Computed values

Crystal; Space group; System; Theory; Ground-state Bader charge of In [e]; Shift in the QTAIM atomic charge of In from its value in the defect-free crystal [e]
bixbyite indium(III) oxide; Ia-3; vacancy-carbon pair (v_O–C_O), charge 0, atom: In with 4 O at 2.09 to 2.31 Å and 1 C at 2.12 Å, 2.1 Å from the defect; r2SCAN; 1.52; -0.41